r2SCAN predicts that Li21Pd16H21 in #139 has a calculated bandgap of 0.00 eV. r2SCAN predicts that PtGe3O8 in P-421m has a calculated bandgap of 1.47 eV. r2SCANh predicts that Cs3GaSe3 in #12 has a calculated bandgap of 3.17 eV. r2SCAN predicts that Li2Ti3Si3C in #193 has a calculated bandgap of 0.00 eV. HSE06 predicts that Zn14InGa3O20 in #10 has a calculated bandgap of 2.70 eV. HSE06 predicts that Ca3La2Te2O12 in #14 has a calculated bandgap of 5.38 eV. HSE06 gives MgScReN4 in #74 a calculated bandgap of 2.63 eV. an optimally tuned hybrid with spin-orbit coupling predicts that KNaBiS2 in Pc has a calculated bandgap of 2.41 eV. HSE06 predicts that Cs4Li2MgHfAs4 in #121 has a calculated bandgap of 1.64 eV. HSE06 predicts that ThMo6Se6S2 in #148 has a calculated bandgap of 1.31 eV. an optimally tuned hybrid with spin-orbit coupling gives Zn5I2O12 (zinc orthoperiodate) in #201 a calculated bandgap of 3.40 eV. HSE06+D3 predicts that RhPd4In4Ga in #160 has a calculated bandgap of 0.00 eV.